Crystal; System; Theory; Remark; Co 2p3/2 core-level binding energy (CLBE, Fermi-level reference, aligned to one measured peak) [eV]
bare Co(0001); "surface Co atom (bonded to 9 Co, and to P of the adsorbate; level with the adsorbate-free surface's top heavy atom; one of 3 alike) beside reacted PCl3 (split into P (on Co) and 3 × Cl (on Co)), coverage 1.19 per nm²"; PBEsol ΔSCF on r2SCAN+rVV10 geometries; "its lab check passed, but had no case like this; its calibration, in a metal, may not carry over; other products may be lower; about the mean of a spin-split line"; 778.27